DFT results

Formula	Symmetry	System	Method	Mean distance to the nearest neighbour [Å]	Mean distance from the Ti site to its 14 nearest neighbours [Å]
Ga2Cu2TiMg	No. 164	fixed MgScCu2Ga2 cell	r²SCAN	2.605	2.829